CaLa2SnN (P4/mmm)
functional: r2SCAN
electronic density of states near the Fermi level (within about 0.2 eV): 0.433 states/eV per atom

Sc2GeTe (R3m, #160)
functional: HSE06
E_form: -1.12 eV per atom

C2SbO3 (C2/m)
functional: evGW0@r2SCAN
theoretical energy gap: 4.49 eV

cadmium zinc telluride (CdZn3Te4) (P-4m2, #115), +0.8% biaxial strain in the (001) plane
functional: PBEsol
lowest zone-center optical phonon frequency (negative if imaginary): 37.31 cm^-1

CsAgC2 (P42/mmc)
functional: MACE-MPA-0 (machine-learned potential)
atomic volume: 30.0 Å^3/atom

Sr-Cu-Sn compound SrCu2Sn2 (C2/m, #12), +1% uniaxial strain along [001]
functional: r2SCAN+D3(BJ)
atomic volume: 21.9 Å^3/atom

Ba2CuN2 (I4/mmm)
functional: PBEsol
electronic density of states near the Fermi level (within about 0.2 eV): 0.683 states/eV per atom
direction-averaged ωp: 2.917 eV
basal-plane Drude plasma energy ħω_p: 3.565 eV
ρ0λ averaged over transport directions: 18.23 10⁻¹⁶ Ω m²
basal-plane ρλ: 12.20 10⁻¹⁶ Ω m²

Ti3N2O3 (Cmcm)
functional: PBEsol+U
theoretical energy gap: 1.86 eV

ScTaO4 (C2/c), -3.6% biaxial strain in the (001) plane, other dimensions held
functional: PBEsol
ΔE vs. the undeformed cell: 38.15 meV per atom
average in-plane normal stress (+ tensile, − compressive): -17.25 GPa

Mg-Pt-Au compound Mg3Pt2Au (P4/mmm, #123), -1.5% biaxial strain in the (110) plane
functional: HSE06
remark: without LO-TO splitting
ω_max(Γ): 327 cm^-1

L21 ZrCu2In, at 6 GPa
functional: PBEsol
electronic density of states near the Fermi level (within about 0.2 eV): 0.316 states/eV per atom
mean Fermi speed: 7.082 10⁵ m/s
modulus of rigidity (Hill average): 64.32 GPa
Hill-averaged Young's modulus: 170.2 GPa
elastic stiffness constant C11: 211.0 GPa
elastic stiffness constant C12: 134.7 GPa

clausthalite (lead monoselenide), +2.4% biaxial strain in the (110) plane, other dimensions held
functional: PBEsol
average distance from each atom to its closest neighbor: 3.088 Å
shortest Se–neighbor distance in the first coordination shell: 3.088 Å
distance from selenium to the furthest atom in its first coordination sphere: 3.125 Å